DFT results

PBEsol predicts that SrNi$_{2}$P$_{2}$ (space group No. 139) has an electron-phonon resistivity at 300 K of 39 micro-ohm cm.
PBEsol predicts that TiNbMoGe (space group P4mm) has an electron-phonon resistivity at 300 K of 26 micro-ohm cm.
r2SCAN predicts that Y$_{2}$NiAuC (space group No. 123) has an electron-phonon resistivity at 300 K of 23 micro-ohm cm.
PBEsol predicts that CaScSe$_{2}$ (space group No. 166) has an electron-phonon resistivity at 300 K of 28 micro-ohm cm.
PBEsol predicts that BaZn (space group P4/mmm) has an electron-phonon resistivity at 300 K of 24 micro-ohm cm.
PBEsol gives NbTi$_{3}$C$_{4}$ (space group No. 47) an electron-phonon resistivity at 300 K of 16 micro-ohm cm.
PBEsol gives TaMoAsP (space group Imm2) an electron-phonon resistivity at 300 K of 20 micro-ohm cm.
PBEsol predicts that Si$_{4}$C$_{3}$Ge (space group No. 215) (ε$_{biax}$ = +3% in the (001) plane) (remark: doubtful) has an electron-phonon resistivity at 300 K of 47 micro-ohm cm.
r2SCAN predicts that hexagonal close-packed Zr has an electron-phonon resistivity at 300 K of 42 micro-ohm cm. Experimentally, Zr (P63/mmc) has a resistivity of 41.7 μΩ cm (hexagonal).
PBEsol gives PtAl$_{5}$ (space group No. 12) an electron-phonon resistivity at 300 K of 11 micro-ohm cm.
r2SCAN gives SrNiCuSi (space group No. 160) an electron-phonon resistivity at 300 K of 12 micro-ohm cm.
r2SCAN gives BaAl$_{3}$Si (space group No. 107) an electron-phonon resistivity at 300 K of 26 micro-ohm cm.